First-principles data

low-density amorphous structure of InGaZnO4 at 5.24 grams per cubic centimetre, O atom (bonded to 1 In and 3 Zn; 3.10 Å from the defect) at an O vacancy holding two H (charge 0; as two H on metals; the missing O was bonded to 2 In and 2 Zn; nearest metals Zn at 2.1 Å, In at 2.2 Å, Zn at 2.6 Å, In at 3.2 Å and Ga at 3.4 Å)
functional: LAK on r2SCAN geometries
remark: such values missed their lab check; a learned potential made the glass; includes a lasting rearrangement of the glass
C_Q(¹⁷O): 1.81 MHz